Compound & Space group & Theory & Re(ε) at 633 nm & Imaginary part of the dielectric function at 633 nm \\
\hline
CaYAgSn & F-43m, no. 216 & r²SCAN & 3.0 & 15 \\
Rh4AgGa5 & P4/mmm, no. 123 & r²SCAN & -5.1 & 17 \\